Calculated properties

Within r2SCAN, BaRu2O6 (P-31m) is found to have a cell length a of 5.293 Å, a unit-cell edge length c of 5.481 Å, a mass density of 5.438 g/cm3, an average nearest-neighbor distance ⟨dNN⟩ of 2.014 Å and a separation of the closest pair of atoms of 1.930 Å. An Ag_Fe center in D019 Fe3Ga (5.56% Ag-doped) was studied in PBEsol, where its cell length a equals 5.129 Å, its unit-cell edge length c equals 4.156 Å, its average distance from the dopant site to its 12 nearest neighbors equals 2.614 Å and its relative change in mean atomic volume equals 2.588 %. Within PBEsol, Ni15In4Sn (P4/mmm) is found to have a cell length a of 3.682 Å and a unit-cell edge length c of 18.40 Å. An As_O center (site 1 of 6) in Zn2BiVO6 (P-1) (1/24 substitution) was studied in HSE06, where its cell length a equals 5.907 Å, its unit cell dimension b equals 6.840 Å, its unit-cell edge length c equals 7.249 Å, its average distance from the impurity site to its closest neighbour equals 2.320 Å and its relative change in mean atomic volume equals 5.825 %. A P_S center in AgCuS (Cmcm) (1/8 substitution) was studied in r2SCAN, where its cell length a equals 3.862 Å, its unit cell dimension b equals 6.831 Å, its unit-cell edge length c equals 8.333 Å, its average distance from the dopant site to its 5 nearest neighbors equals 2.308 Å and its relative change in mean atomic volume equals -0.079 %. Within r2SCAN, Hf substituting for Sc (site 2 of 4) in Sc9ZrIn2 (P4/mmm) (5.56% Hf) is found to have a cell length a of 4.519 Å, a unit-cell edge length c of 13.78 Å, an average distance from the dopant site to its 12 nearest neighbors of 3.169 Å and a relative change in mean atomic volume of -0.512 %. A Cu_P center (site 1 of 2) in alpha-CdP2 (1/16 substitution) was studied in r2SCAN, where its cell length a equals 9.980 Å, its unit cell dimension b equals 5.341 Å, its unit-cell edge length c equals 5.276 Å, its average distance from the dopant site to its 2 nearest neighbors equals 2.161 Å and its relative change in mean atomic volume equals 0.146 %. Within r2SCAN, Ca4ZnSn2 (R-3m) is found to have a cell length a of 5.333 Å and a unit-cell edge length c of 26.09 Å. SrCa5Mg4 (P4/mmm) was studied in r2SCAN, where its cell length a equals 3.987 Å and its unit-cell edge length c equals 21.97 Å. MgVGe (P4/nmm) was studied in PBEsol, where its cell length a equals 3.805 Å, its unit-cell edge length c equals 6.787 Å, its mass density equals 4.998 g/cm3, its average nearest-neighbor distance ⟨dNN⟩ equals 2.624 Å and its separation of the closest pair of atoms equals 2.556 Å. A Re_Mn center in VMnAl2 (P4/mmm) (1/8 substitution) was studied in PBEsol, where its cell length a equals 2.666 Å, its unit-cell edge length c equals 7.614 Å, its average distance from the dopant site to its 12 nearest neighbors equals 2.650 Å and its relative change in mean atomic volume equals 1.050 %. Within HSE06, Mg2ScNbO6 (R3) is found to have a cell length a of 5.194 Å and a unit-cell edge length c of 14.02 Å. Within r2SCAN, a Ca_Sr center in SrRh2B2N (I4/mmm) (1/5 substitution) is found to have a cell length a of 3.834 Å, a unit-cell edge length c of 10.15 Å, an average distance from the dopant site to its 4 nearest neighbors of 2.654 Å and a relative change in mean atomic volume of -0.849 %. Within HSE06, Ga5AlN6 (Pmm2) is found to have a cell length a of 3.167 Å, a unit cell dimension b of 9.497 Å and a unit-cell edge length c of 4.475 Å. Within r2SCAN, a La_Ti center in rock salt TiN (1/27 substitution) is found to have a cell length a of 4.280 Å, an average distance from the dopant site to its 6 nearest neighbors of 2.341 Å and a relative change in mean atomic volume of 3.409 %. Within r2SCAN, YSc2In2N5 (R3m) is found to have a cell length a of 3.300 Å and a unit-cell edge length c of 39.99 Å.